ErV2Ga4 intermetallic [I4/mmm], (1 0 1) face, 4.0 Å film by PBEsol → surface energy σ 1.57 J/m2
Mg5AgIn4 intermetallic [P4/mmm], (1 1 0) face, 9.2 Å film by r²SCAN → surface energy σ 0.68 J/m2
AgSnCrSe3 [Cmcm], (010) surface, 7.2 Å film by r²SCAN → surface energy σ 0.22 J/m2
palladium germanide (Pd3Ge) [Pnma], (0 1 0) face, 7.8 Å film by r²SCAN → surface energy σ 1.63 J/m2
IrCo4Al5 intermetallic [Cmmm], (1 0 0) face, 8.1 Å film by LDA (remark: doubtful: it includes the strain energy of another functional's geometry) → surface energy σ 2.63 J/m2
Heusler VRu2Ga (1 1 0), 8.4 Å film by r²SCAN+SOC → surface energy σ 2.62 J/m2
MgCd4S3Te2 (1 0 0) [I-4m2], 4.3 Å film by r²SCAN+D3(BJ)-ATM → surface energy σ 0.42 J/m2
orthorhombic gersdorffite (nickel arsenide sulfide), (1 0 0) face, 11.2 Å film by PBEsol → surface energy σ 0.60 J/m2
Zr2Co2Cu [P4/mbm], (101) surface, 12.2 Å film by vdW-DF2 (remark: doubtful: it includes the strain energy of another functional's geometry) → surface energy σ 1.45 J/m2
strontium magnesium palladium silicide (SrMgPdSi2) [I-4m2], (1 0 0) face, 4.2 Å film by SevenNet-0 (machine-learned potential) → surface energy σ 0.65 J/m2
magnesium lanthanum tin germanide (Mg2LaSnGe) [I4mm], (1 0 0) face, 6.6 Å film by r²SCAN → surface energy σ 1.07 J/m2
rhodium niobium oxide (RhNbO4) [P2/c], (0 1 0) face, 5.7 Å film by HSE06 → surface energy σ 1.41 J/m2
TiCo3Al2 [Cmmm], (010) surface, 18.3 Å film by r²SCAN → surface energy σ 2.45 J/m2
CoPtNi2Al4 [P4mm], (110) surface, 6.1 Å film by HSE06 (remark: doubtful: it includes the strain energy of another functional's geometry) → surface energy σ 1.60 J/m2
Zr4TiIn5 intermetallic [P4/mmm], (1 1 0) face, 4.4 Å film by BEEF-vdW (remark: doubtful: it includes the strain energy of another functional's geometry) → surface energy σ 1.29 J/m2
Ti2CoZn intermetallic [P4/mmm], (1 1 0) face, 4.2 Å film by HSE06 (remark: doubtful: it includes the strain energy of another functional's geometry) → surface energy σ 1.80 J/m2
NbIrCo intermetallic [P63/mmc], (10-10) face, 10.9 Å film by LDA → surface energy σ 3.10 J/m2
LaTiIr2Ga intermetallic [I-4m2], (1 0 0) face, 6.1 Å film by r²SCAN → surface energy σ 1.53 J/m2
MgPd8 intermetallic [I4/mmm], (1 1 0) face, 11.7 Å film by PBEsol → surface energy σ 1.86 J/m2
KNaLaNbO5 (1 0 0) [P4/nmm], 8.6 Å film by HSE12s (remark: doubtful: it includes the strain energy of another functional's geometry) → surface energy σ 0.81 J/m2
VPt3 [P63/mmc], (0001) surface, 8.9 Å film by AM05 (remark: doubtful: it includes the strain energy of another functional's geometry) → surface energy σ 2.08 J/m2
Ta6V7 [R-3m], (10-11) surface, 4.3 Å film by PET-OMat-S (machine-learned potential) → surface energy σ 2.66 J/m2
scandium indium nitride (ScIn4N5) [Cm], (0 1 0) face, 5.3 Å film by r²SCAN+D3(BJ)-ATM → surface energy σ 1.74 J/m2
cadmium mercury sulfide (CdHgS2) [Pmc21], (0 1 0) face, 14.3 Å film by WC (remark: doubtful: it includes the strain energy of another functional's geometry) → surface energy σ 0.23 J/m2
GaAl4PAs4 (0 1 0) [Cm], 8.0 Å film by rSCAN (remark: doubtful: it includes the strain energy of another functional's geometry) → surface energy σ 0.85 J/m2
L21 TiMn2Al (1 1 0), 6.2 Å film by r²SCAN (remark: doubtful) → surface energy σ 1.82 J/m2
molybdenum indium sulfide (Mo3InS3) [P63/m], (0001) face, 4.4 Å film by LDA (remark: doubtful: it includes the strain energy of another functional's geometry) → surface energy σ 1.11 J/m2
V5Al intermetallic [Cmmm], (1 0 0) face, 4.3 Å film by BEEF-vdW (remark: doubtful: it includes the strain energy of another functional's geometry) → surface energy σ 2.43 J/m2
AgHS (1 1 0) [Ama2], 10.8 Å film by PBEsol → surface energy σ 0.15 J/m2
CdHg4Se3Te2 (1 0 0) [Imm2], 8.9 Å film by vdW-DF3-opt2 (remark: doubtful: it includes the strain energy of another functional's geometry) → surface energy σ 0.26 J/m2
calcium bismuth oxide (CaBi2O4) [C2/m], (0 0 1) face, 12.2 Å film by MACE-MPA-0+D3(BJ) (machine-learned potential) → surface energy σ 0.43 J/m2
Ti3Ir2NiIn2Al (0 1 0) [Amm2], 6.3 Å film by PBEsol → surface energy σ 2.01 J/m2